Computed values

r²SCAN+rVV10 gives an inhibitor layer of (dimethylamino)dimethyl(octyl)silane (bound by SiMe2(nOct)(NMe2) + H* → SiC10H23* + C2H7N) on amorphous SiO$_2$ with 4.1 OH/nm² (0.7 molecules per nm² in a 1.45 nm² surface cell) (remark: one patch of a glass that a learned potential made; the slab has a lower form) a ⟨d(Si–O)⟩ for bonds to the surface of 1.67 Å, an average Bader partial charge of the largest surface-bound fragment of a molecule of 0.90 e and a change in surface dipole moment per simulation cell from the uninhibited surface (positive when its positive end faces outward) of 0.10 e Å.